Within r2SCAN, orthorhombic Sr2In in Pnma, no. 62 is found to have a computed band gap E_g of 0.00 eV.

Within r2SCAN+rVV10, monoclinic KGeBrF2 in P21/m, no. 11 is found to have a density of 3.28 g/cm^3, an energy above the convex hull of competing phases of 69 meV/atom and a cohesion energy of 3.80 eV/atom.

Li3PdAl in R3m was studied in r2SCAN, where its density equals 3.48 g/cm^3, its cohesion energy equals 2.87 eV/atom and its electronic density of states at the Fermi level N(E_F) equals 0.33 per eV per atom.

cubic Rb2Te was studied in r2SCAN with independent particles and HSE06's gap, where its high-frequency dielectric constant ε_∞ in the independent-particle approximation equals 3.44, its Abbe number V_d equals 7.8, its polarization anisotropy of the absorption onset equals 0.00 eV, its photovoltaic efficiency limit for an absorber thickness of 500 nm equals 5.6 % and its α at λ = 589 nm equals 0.00 per μm.

NaLi3N in P3m1 was studied in r2SCAN+rVV10, where its density equals 1.20 g/cm^3, its energy above the convex hull of competing phases equals 56 meV/atom, its cohesion energy equals 2.47 eV/atom and its electronic density of states at the Fermi level N(E_F) equals 0.12 per eV per atom.

Within r2SCAN, orthorhombic TlSCN in Pbcm, no. 57 is found to have a density of 5.02 g/cm^3, an energy above the convex hull of competing phases of 165 meV/atom and a cohesion energy of 4.37 eV/atom. Experimentally, it has a density of 4.956 g/cm³ (293 K).

tetragonal KIr2Sb2 in I4/mmm, no. 139 was studied in r2SCAN+rVV10, where its computed band gap E_g equals 0.00 eV.

cubic Cs2LiAlCl6 in Fm-3m, no. 225 was studied in PBEsol, harmonic, where its PBEsol frequency of the lowest zone-center optical mode (imaginary given as negative) equals 59 cm-1, its GGA-PBEsol frequency of the top Gamma-point phonon excluding the LO shift equals 337 cm-1, its PBEsol-calculated frequency of the lowest-lying cell-doubling phonon (negative for an unstable mode) equals 40 cm-1, its most negative imaginary-mode wavenumber calculated with the PBEsol functional (0 if none) equals 0 cm-1, its maximum phonon frequency (PBEsol) equals 372 cm-1 and its average phonon frequency (PBEsol) equals 146 cm-1.